First-principles data

trigonal Ni2Al3 [P-3m1], aluminum-site cobalt, crystallographic position 2d, occupied by Al in the ideal crystal
functional: r2SCAN meta-GGA
Ω_rel (supercell size: 180 sites): -1.7 Å3
separation between the defect atom and its nearest Ni neighbour: 2.41 Å
Bader charge of the Co defect atom: 0.00 e
m_loc(Co defect), sign relative to the total moment of the cell: 1.96 Bohr magnetons

CuAu-I ordered InGaAs2 [P-4m2], Si on In's site next to a vacancy of Ga, an ordered alloy, in its lowest form at each charge
functional: r2SCAN meta-GGA
remark: not checked against measurements
relaxation volume for q = -1, EF at the VBM: -29.2 Å3
relaxation volume in charge state -1 with the Fermi level at the conduction band minimum: -44.6 Å3
∂E^f/∂ε_biax, (001) plane, tensile ε > 0, q = -1, EF = VBM: 110 meV/%
min. dE_f/dε over orientations (uniaxial stress ∥ [100], tetragonal cell, tensile ε > 0, q = -1, EF = E_VBM): 43 meV/%
max. dE_f/dε over orientations (uniaxial stress ∥ [100], tetragonal cell, tensile ε > 0, q = -1, EF = E_VBM): 66 meV/%